Simulation summary

Formula	Symmetry	Theory	Enthalpy of formation [eV atom⁻¹]
Ti₂ZnBaN₄	P6̄2c	DFT (r2SCAN)	-1.28
Sn₃Li₂S₄	R3̄m	r2SCAN+rVV10	-0.69
SrLaCuN2	I41/amd	DFT (r2SCAN)	-0.96
GaMn₂Ta₃N	Fd3̄m	DFT (r2SCAN)	-0.59
Co2CuGe3	Pnma	DFT (r2SCAN)	-0.01
Mn₄W₃Ti	P4̄m2	DFT (r2SCAN)	0.13
In₂Ge₃Sb₂	Pm	r2SCAN+rVV10	-0.06
Al₂Ca₃F₁₂	Ia3̄d	DFT (r2SCAN)	-4.01